DFT results

compound	space group	system	theory	remark	result
Co2GaGe	Fm-3m	+1.5% uniaxial strain along [111]	DFT (PBEsol)	-	orbital contribution to the magnetic moment of the most magnetic element 0.025 μB; ΔE vs. the undeformed cell 1.180 meV atom⁻¹; tension-positive uniaxial stress 2.121 GPa
VMn2Si	P4/mmm	-	vdW-DF2	-	orbital contribution to the magnetic moment of the most magnetic element 0.013 μB
zinc-blende MnTe	-	+1.5% biaxial strain in the (111) plane	DFT (PBEsol)	-	orbital contribution to the magnetic moment of the most magnetic element 0.029 μB; ΔE vs. the undeformed cell 1.856 meV atom⁻¹; mean in-plane stress (negative in compression) 0.799 GPa
Fe2Sb3	R-3c	+1.5% biaxial strain in the (0001) plane, other dimensions held	rVV10	doubtful	orbital contribution to the magnetic moment of the most magnetic element 0.060 μB; ΔE vs. the undeformed cell 6.044 meV atom⁻¹; mean in-plane stress (negative in compression) 2.814 GPa
FeCo2Ge	P4/mmm	+0.8% biaxial strain in the (001) plane	DFT (PBEsol)	-	orbital contribution to the magnetic moment of the most magnetic element 0.069 μB; ΔE vs. the undeformed cell 0.311 meV atom⁻¹; mean in-plane stress (negative in compression) 1.180 GPa
Heusler Co2MnGa	Fm-3m	-0.8% uniaxial strain along [110]	DFT (PBEsol)	-	orbital contribution to the magnetic moment of the most magnetic element 0.017 μB; ΔE vs. the undeformed cell 0.526 meV atom⁻¹; tension-positive uniaxial stress -1.931 GPa
VZnGa	P63/mmc	at 3 GPa	r2SCAN meta-GGA	doubtful	orbital contribution to the magnetic moment of the most magnetic element -0.022 μB
B2 NiMn	Pm-3m	+1% biaxial strain in the (001) plane, other dimensions held	DFT-LDA	-	orbital contribution to the magnetic moment of the most magnetic element 0.014 μB; ΔE vs. the undeformed cell 2.463 meV atom⁻¹; mean in-plane stress (negative in compression) 3.778 GPa
VFeCoNi	Pmmm	on the lattice of VFeCoAg	DFT (PBEsol)	doubtful	orbital contribution to the magnetic moment of the most magnetic element 0.058 μB
FePd	Pmma	-	DFT (PBEsol)	-	orbital contribution to the magnetic moment of the most magnetic element 0.068 μB
L12 Fe3Ge	-	-2% uniaxial strain along [001]	DFT (PBEsol)	-	orbital contribution to the magnetic moment of the most magnetic element 0.051 μB; ΔE vs. the undeformed cell 1.162 meV atom⁻¹; tension-positive uniaxial stress -1.550 GPa
FeNiCu2	I-4m2	on the lattice of FePtCu2	DFT-LDA	-	orbital contribution to the magnetic moment of the most magnetic element 0.094 μB
VMnCoNi	Pmmm	-	DFT-LDA	-	orbital contribution to the magnetic moment of the most magnetic element 0.015 μB; νH 0.276; longitudinal acoustic velocity (polycrystalline average) 7.163 km/s; vt (polycrystal) 3.982 km/s; Debye temperature from elastic constants 604.4 K
HfVCoSi2	I-4m2	on the lattice of HfZrCoSi2	r2SCAN meta-GGA	doubtful	orbital contribution to the magnetic moment of the most magnetic element -0.059 μB
Co2NiCu	P4mm	-	DFT (PBEsol)	-	orbital contribution to the magnetic moment of the most magnetic element 0.069 μB; shear modulus (VRH average) 94.04 GPa; VRH Young's modulus 246.3 GPa; c11 374.0 GPa; c12 84.69 GPa; c13 186.2 GPa
CrIr7	Fm-3m	-1.5% biaxial strain in the (111) plane	r2SCAN meta-GGA	doubtful	orbital contribution to the magnetic moment of the most magnetic element 0.050 μB; ΔE vs. the undeformed cell 16.51 meV atom⁻¹; mean in-plane stress (negative in compression) -13.06 GPa
CrMn2Co	Fm-3m	-	DFT (PBEsol)	doubtful	orbital contribution to the magnetic moment of the most magnetic element 0.013 μB
Mn2Rh3Ge	P-3m1	-	DFT (PBEsol)	-	orbital contribution to the magnetic moment of the most magnetic element 0.023 μB; νH 0.307; longitudinal acoustic velocity (polycrystalline average) 5.854 km/s; vt (polycrystal) 3.087 km/s; Debye temperature from elastic constants 432.0 K
MnRhCoGe	F-43m	-2% uniaxial strain along [111]	DFT-LDA	-	orbital contribution to the magnetic moment of the most magnetic element 0.017 μB; ΔE vs. the undeformed cell 4.854 meV atom⁻¹; tension-positive uniaxial stress -6.577 GPa
FeRh4ZnCd2	P4/mmm	-	rVV10	not the ground state	orbital contribution to the magnetic moment of the most magnetic element 0.097 μB; νH 0.365; longitudinal acoustic velocity (polycrystalline average) 4.609 km/s; vt (polycrystal) 2.126 km/s; Debye temperature from elastic constants 285.7 K
CrAu3	I4/mmm	-	DFT-LDA	-	orbital contribution to the magnetic moment of the most magnetic element -0.040 μB; νH 0.367; longitudinal acoustic velocity (polycrystalline average) 3.860 km/s; vt (polycrystal) 1.770 km/s; Debye temperature from elastic constants 236.5 K
NbMnRuGa	F-43m	-	DFT-LDA	-	orbital contribution to the magnetic moment of the most magnetic element 0.036 μB
ZrRuMnAl	F-43m	-0.8% uniaxial strain along [001]	DFT (PBEsol)	-	orbital contribution to the magnetic moment of the most magnetic element 0.067 μB; ΔE vs. the undeformed cell 0.511 meV atom⁻¹; tension-positive uniaxial stress -1.361 GPa
full-Heusler ZrCo2Ga	Fm-3m	-	DFT-LDA	-	orbital contribution to the magnetic moment of the most magnetic element 0.014 μB
PtNi	Pmmn	+2% uniaxial strain along [001]	optPBE-vdW	-	orbital contribution to the magnetic moment of the most magnetic element 0.029 μB; ΔE vs. the undeformed cell 2.667 meV atom⁻¹; tension-positive uniaxial stress 2.634 GPa
NbMnAl	P63/mmc	on the lattice of NbMnGa	r2SCAN meta-GGA	doubtful	orbital contribution to the magnetic moment of the most magnetic element 0.023 μB
Co2PtPd	Pmmm	-	DFT-LDA	-	orbital contribution to the magnetic moment of the most magnetic element 0.087 μB
Mn2Zr2CSi2	I4/mmm	-	r2SCAN meta-GGA	doubtful	orbital contribution to the magnetic moment of the most magnetic element 0.001 μB
FePt3	I4/mmm	-0.75% biaxial strain in the (001) plane	DFT-LDA	-	orbital contribution to the magnetic moment of the most magnetic element 0.091 μB; ΔE vs. the undeformed cell 1.787 meV atom⁻¹; mean in-plane stress (negative in compression) -2.606 GPa
BaCo2Ge	P63/mmc	at 3 GPa	r2SCAN meta-GGA	doubtful	orbital contribution to the magnetic moment of the most magnetic element 0.054 μB
HfFe2In	P4/mmm	on the lattice of TiFe2In	DFT-LDA	-	orbital contribution to the magnetic moment of the most magnetic element 0.020 μB
Mn2CoIn	F-43m	+1.2% biaxial strain in the (001) plane	DFT (PBEsol)	doubtful	orbital contribution to the magnetic moment of the most magnetic element 0.015 μB; ΔE vs. the undeformed cell 1.740 meV atom⁻¹; mean in-plane stress (negative in compression) 1.578 GPa